YAlO3 (space group Pnma), Hg substituting for Al, 1 in 8
functional: BEEF-vdW
net spin moment of the cell: 1 μB
largest spin moment on one atom: 0.228 μB

Ti6PdAu (space group Pm-3), neutral Ti vacancy, 32-atom cell
functional: GGA-PBEsol
density of states within about 0.4 eV of the Fermi level: 1.252 states/eV per atom

MoO2 (space group Fm-3m), (110) surface, 8.7 Å film
functional: GGA-PBEsol
remark: doubtful: two programs disagree under PBEsol
largest spin moment on one atom: 1.366 μB

orthorhombic ZrSnSe₄ (zirconium tin selenide) (space group No. 36), substitutional Hf on the Zr site, 1 of 6 replaced
functional: r2SCAN+D3(BJ)
calculated widest gap near the Fermi level: 0.691 eV
calculated gap between filled and empty levels: 0.691 eV

tetragonal intermetallic Ti₃TaCoAl₅ (space group No. 99), (110) slab, 7.9 Å slab
functional: GGA-PBEsol
density of states within about 0.2 eV of the Fermi level: 0.789 states/eV per atom
largest spin moment on one atom: 0.566 μB

trigonal Fe₅Ge (iron germanide) (space group No. 164)
functional: r2SCAN+rVV10
density of states within about 0.4 eV of the Fermi level: 0.542 states/eV per atom
spin polarisation near the Fermi level: -36.57 %
largest spin moment on one atom: 2.808 μB

RhNiCuGa (space group F-43m)
functional: EV93
density of states within about 0.2 eV of the Fermi level: 0.360 states/eV per atom
mean Fermi velocity: 4.896 10⁵ m/s

orthorhombic Rb₂PdSSe (space group No. 44), (100) slab, 5.6 Å slab
functional: mBEEF
work function: 3.08 eV